| formula | symmetry | system | theory | remark | result |
|---|---|---|---|---|---|
| O adsorbed on clean InP(110), coverage 4.1 nm⁻² | - | removal of one surface atom as In(g), 1.47 nm² cell | RPBE//r²SCAN+rVV10 | not checked against measurements; a rebuilt layer, which a real surface needn't reach; an upper bound | lowest-energy removal cost among the sites examined, any ligands taken off the surface 2.58 eV |
| 4H-silicon carbide | P6_3mc, no. 186 | P–Ti complex (P_Si–Ti_Si), 4H polytype, charge 0, spin 1/2, on the quasi-cubic site of Si and the quasi-cubic site of Si, about C1 symmetry, nucleus: Si with 4 C at 1.84 to 1.90 Å, 3.19 Å from the atom with the most spin | DD-PBE0 on HSE06 geometries | the isotropic part lacks core polarization | ²⁹Si Fermi contact term -33.5 MHz; anisotropic ²⁹Si hyperfine constant b (A∥ = a + 2b) -1.24 MHz |
| clean ruthenium (0001) surface | - | ordered monolayer of the carboxylic acid C12H25NO2 (R-COOH → RCOO* + ½ H2, R = 11-aminoundecyl) | r²SCAN+rVV10 on rev-vdW-DF2 geometries | not checked against measurements; a small difference, which magnifies errors | ΔE per added molecule (3.97 → 4.54 molecules/nm², ΔE < 0 favorable) -2.8 eV; ΔE per added molecule (4.54 → 5.29 molecules/nm², ΔE < 0 favorable) -1.8 eV |
| ZnTe (zinc telluride) | F-43m, no. 216 | Cl–H complex (Cl_Te–H_i), charge 0, C2v symmetry, atom: the defect's Cl, with 2 Zn and 1 H as neighbours | DFT-r2SCAN | - | single-atom spring constant k_max along the stiffest direction with all other atoms clamped 5.35 eV/Å²; middle eigenvalue of the on-site force-constant matrix with all other atoms held fixed 3.77 eV/Å²; on-site force constant along the softest direction (all other atoms fixed) 0.80 eV/Å² |
| Si(100)-(2×1), with one H on each dimer atom | - | band of the Si-H stretch of SiH bonded to three Si (the higher in wavenumber of 2 such; one mode per cell) at the reacting site after the step Si-H* + Hf(MeCp)2Me(OMe) → Si-Hf(MeCp)2(OMe)* + CH4, 1.2 nm² cell | r²SCAN+rVV10 | the product may have lower forms | harm. freq. 2200 cm-1; Morse-corrected vibrational frequency 2122 cm-1; harmonic wavenumber after deuteration (H → D) 1582 cm-1 |
| α-cristobalite SiO2(101) slab with single (Q3) silanols at a coverage of 4.9 nm⁻² | - | Cl atom (bonded to Sn; accepting an H bond from O; one of 2 alike) of intact adsorbed SnCl2, coverage 0.61 per nm² | r²SCAN+rVV10 | - | bond length d(Cl-Sn) 2.42 Å; H···acceptor distance of the hydrogen bond accepted from O 2.31 Å; vertical offset Δz from the highest non-H atom of the pre-adsorption surface 1.5 Å |
| Cu(Me-amd) adsorbed on Al-terminated θ-CuAl2(001) precovered with 2.7 CH3CH(CH2)CH3 per nm² | - | 1.46 nm² cell, Me-amd: N,N'-dimethylacetamidinate | RPBE//rev-vdW-DF2 | the same calculation in rev-vdW-DF2 missed its lab check on clean surfaces; the surface itself rearranges; the search may have missed a lower arrangement of the layer | chemisorption or physisorption energy (negative if bound) -2.48 eV |
| amorphous multicomponent oxide with In, Ga and Zn cations in a mole ratio of 1:1:4 | - | O atom (bonded to 1 In and 3 Zn; 3.43 Å from the defect) at an O vacancy holding one H (charge -1; as H on metal; the missing O was bonded to 1 Ga and 2 Zn; nearest metals Ga at 1.6 Å, Zn at 1.7 Å, Zn at 2.3 Å, Zn at 3.1 Å and Zn at 3.2 Å) | DFT-r2SCAN | not checked against measurements; a learned potential made the glass; metals trap two of the electrons, and in HSE06 such forms are almost never as stable as charge +1; without the cell's charged background, about 0.2 eV higher per unit of positive charge; with the core hole its sign may differ | O 1s binding energy shift without final-state effects, relative to the O average in the defect-free film -0.60 eV; defect-induced initial-state shift in the O 1s binding energy of the same atom 0.01 eV |
| MoNF5_ads + H_ads → MoNF4_ads + HF_ads on Mo2N(001) (β phase, Mo/N-terminated) | - | - | RPBE//rev-vdW-DF2 | the program warned about an electronic state; the path's real top is probably higher; only an estimate, as no saddle converged | E_act vs. separately adsorbed reactants 1.26 eV |
| bilayer of a-Al2O3 on top of a-SiO2 | - | O atom (bonded to 1 H at 0.96 Å and 2 Al at 1.80 to 1.88 Å; bonded to the added H; 3.0 Å into the amorphous Al2O3 from the interface) at an O vacancy with added 2 H (charge +4; 2.4 Å into the amorphous Al2O3 from the interface) in a stack | PBEsol ΔSCF on HSE06 geometries | atoms' shifts narrowly missed their lab check; one small model of the interface; includes a wider rearrangement of the stack; an unsure alignment; atoms move off their sites; the passivant doesn't stay bonded at the defect | O 1s binding energy shift relative to the average inside the defect-free amorphous Al2O3 3.54 eV; O 1s initial-state shift with respect to the average binding energy in the interior of the amorphous Al2O3 without the defect 3.06 eV; total minus initial-state O 1s BE shift, both measured from the mean line inside the amorphous Al2O3 with the defect absent 0.48 eV |
| m-phase HfO2(001) on an amorphous SiO2 layer | - | Si atom (bonded to 3 O at 1.62 to 1.64 Å and 1 Si at 2.42 Å; 1.4 Å from the defect's centre; 6.1 Å into the amorphous SiO2 from the interface) at an O vacancy (charge 0; 6.2 Å into the amorphous SiO2 from the interface) in a stack | r²SCAN ΔSCF on HSE06 geometries | atoms' shifts narrowly missed their lab check; one small model of the interface; the frozen core made Si's shifts 12% too large in test molecules | Si 2p binding energy shift relative to the average inside the defect-free amorphous SiO2 -0.85 eV |
| gaseous InCl3(PH3) | - | name: trichloro(phosphine)indium | binary-encounter-Bethe (BEB) theory on G0W0 levels//ωB97X-D3(BJ) | not checked against measurements | Maxwellian-averaged ionization rate coefficient at an electron temperature of 2 eV 4.1e-16 m³/s; Maxwellian-averaged ionization rate coefficient at an electron temperature of 3 eV 3.9e-15 m³/s; Maxwellian-averaged ionization rate coefficient at an electron temperature of 5 eV 2.7e-14 m³/s; Maxwellian-averaged ionization rate coefficient at an electron temperature of 10 eV 1.4e-13 m³/s |